Computed values

We ran harmonic transition-state theory on optB88-vdW//rev-vdW-DF2 on the reaction CH2C(O)NC* → CHC(O)NC* + H* on Ru(10-15) (remark: the same calculation in rev-vdW-DF2 missed its lab check on barriers) and found that its 200 °C forward rate constant, log10(k/s⁻¹) is 4.6, its 300 °C forward rate constant, log10(k/s⁻¹) is 6.0, its 400 °C forward rate constant, log10(k/s⁻¹) is 7.0 and its log10 k_b (s⁻¹ per site, unit coverages) at 300 °C is 7.4.
We ran PBE0-D3(BJ)//ωB97X-D3(BJ) on the O-loss channel forming BiCl⁻ in DEA to gaseous BiOCl (remark: not checked against measurements) and found that its thermochemical reaction threshold ΔE(0 K) is 1.60 eV.
We ran transition-state theory on optB88-vdW//r2SCAN+rVV10 on the reaction N-H* + Hf(OiPr)4 → N-Hf(OiPr)3* + iPrOH (Hf(OiPr)4 = tetraisopropoxohafnium) at a full inhibitor layer of acetic acid (bound by AcOH + NH2* → C2H3O2* + NH3; 4.3 per nm²), less one molecule per cell, on a-Si₃N₄ with an areal density of 4.3 per nm² for NH₂ and 4.3 per nm² for NH (1.16 nm² cell, gas at 10 Pa) (remark: not checked against measurements; crowded by its periodic images; its edge-sharing tetrahedra may be unusually reactive; one patch of a glass that a learned potential made; the slab has a lower form; with estimated vibrations) and found that its Arrhenius activation energy at 250 °C, relative to the adsorbed state is 1.12 eV and its log10(k/s⁻¹) from the adsorbed state at 250 °C is 2.3.
When Os_Au at the ISF on the (111) plane in cubic Au in Fm3̄m is calculated with r²SCAN, the net atomic charge of Os from Bader analysis, site nearest the fault plane is 0.31 e, the shortest interatomic distance from Os at the site adjacent to the fault plane (closest site) is 2.87 Å, the osmium Bader net charge away from the fault (bulk-like site) is 0.31 e, the Os nearest-neighbour distance far from the fault plane is 2.866 Å and the defect relaxation volume away from the fault, in the bulk-like region is -3.5 Å³.